We ran r2SCAN molecular dynamics on the recoil ejection of HfBr from the surface of ($\bar{1}$11) facet of monoclinic HfO$_{2}$ with an added HBr loading of 0.8 per nm² on the formerly bare surface (single trajectory, E$_{recoil}$ = 22.89 eV, HfBr with its bridging ligands kicked collectively along the outward normal, 6 Hf–O + 2 Br–Hf bonds to the surface, Hf depth 2.03 Å below the top atom, cell area 1.31 nm², 0 K, leaving fragment = kicked atoms + ligands still attached − any lost) and found that its backward pull on the departing fragment at 116.8 fs is 4.57 eV/Å, its backward pull on the departing fragment at 142.3 fs is 0.75 eV/Å, its backward pull on the departing fragment at 169.3 fs is 1.24 eV/Å, its backward pull on the departing fragment at 200.8 fs is 0.25 eV/Å, its backward pull on the departing fragment at 233.8 fs is 0.31 eV/Å and its backward pull on the departing fragment at 269.8 fs is 2.73 eV/Å.
We ran r2SCAN molecular dynamics on the recoil ejection of AlF from the surface of bare α-Al$_{2}$O$_{3}$(0001) treated so that O is replaced by 2 F (10.2 per nm²) (AlF (bridging ligands included) given a 19.17 eV kick normal to and out of the surface, 1 Al-O, 3 Al-F and 1 F-Al bonds to the surface, Al lying 2.74 Å below the top atom, 1.37 nm² lateral cell, 0 K, one MD run, desorbing fragment = kicked atoms with retained ligands, minus any that broke loose) and found that its backward pull on the departing fragment at 72.32 fs is 3.98 eV/Å, its backward pull on the departing fragment at 113.93 fs is -0.24 eV/Å, its backward pull on the departing fragment at 163.69 fs is -4.07 eV/Å, its backward pull on the departing fragment at 218.76 fs is 2.13 eV/Å and its backward pull on the departing fragment at 293.63 fs is 0.14 eV/Å.